Computed values

[r2SCAN+rVV10] La3SiN [P4/mbm]: absorption cross section per particle volume (C_abs/V) for a small sphere immersed in water, 400 to 700 nm = 16 μm²/μm³, absorption cross section per particle volume (C_abs/V) for a small sphere immersed in water, 700 to 1350 nm = 7.3 μm²/μm³